1. trigonal CGa2O (space group P3m1), neutral C vacancy, 36-atom cell: DFT (PBE) mean outward relaxation of the nearest neighbours around the defect 0.147 Å, greatest distance moved by any host atom 0.436 Å
2. monoclinic Mo4Ti3 (space group C2/m), (110)-oriented surface, 12.7 Å film: DFT (PBE) mean distance to the closest neighbouring atom 2.588 Å, film thickness (nucleus to nucleus) 11.78 Å, minimum interatomic distance 2.499 Å
3. monoclinic GaIn3S2Se2 (space group Pm): r2SCAN+D3(BJ) me* 0.17 m0
4. orthorhombic AgAl2Cu (space group Imm2): PW91 lowest ω_opt(Γ) (< 0 if imaginary) 95.77 cm^-1
5. trigonal C6Si5Sn (space group P31m), Ge atom occupying a Si lattice site (site 2 of 2), 1 in 15: HSE06@PBE computed width of the largest electronic gap close to EF 3.342 eV, computed ε(lowest unoccupied) − ε(highest occupied) 3.342 eV
6. zinc-blende GeSi (space group F-43m), Bi atom occupying a Si lattice site, 1 in 16: DFT (PBEsol) cell parameter a 5.595 Å, average distance from the dopant site to its 4 nearest neighbors 2.700 Å, ΔV_atom/V_atom 2.094 %
7. tetragonal GeO4Sn (space group I41md), (110)-oriented surface, 4.7 Å film: DFT (PBE) ionization potential 8.17 eV
8. InGaSe2 (space group R3m): PBE0@PBE (remark: doubtful: the step to a band edge, which was taken from another method's bands, may not hold here) computed smallest valence-to-conduction band gap at the same k-point 1.232 eV
9. tetragonal CuGa2LiS4 (space group I-42m), neutral Cu-on-Li antisite, 32-atom cell, from the pure elements: DFT-LDA (remark: doubtful: it includes the strain energy of another functional's geometry) formation enthalpy 1.92 eV
10. Au (space group Fm-3m), neutral Au vacancy, 27-atom cell: DFT (PBEsol) mean outward relaxation of the nearest neighbours around the defect -0.049 Å, greatest distance moved by any host atom 0.049 Å
11. 2H-silicon carbide (space group P63mc), (10-10)-oriented surface, 8.0 Å film, hydrogen-capped: HSE06@PBE computed band-gap energy 3.95 eV [experiment: bulk SiC (2H, P63mc): band gap 3.2 eV]
12. orthorhombic Cd3S2Se (space group Imm2), (010)-oriented surface, 6.3 Å film: DFT (PBEsol) E_surf 0.45 J/m²